Simulation summary

formula	symmetry	theory	result
Cd3Mg4O7	I4/mmm	DFT (r2SCAN)	hole conductivity effective mass (directional harmonic mean) 0.727 mₑ
Au5Sc	F-43m	vdW-DF3-opt2	average DOS within approximately ±0.2 eV of the Fermi level 0.577 states/eV per atom
Zn2AuBaSi	I4mm	hybrid DFT (HSE06)	E_form -0.41 eV atom⁻¹
ordered GeS0.2Se0.6Te0.2	R3m	vdW-DF-C09	hole conductivity effective mass (directional harmonic mean) 0.362 mₑ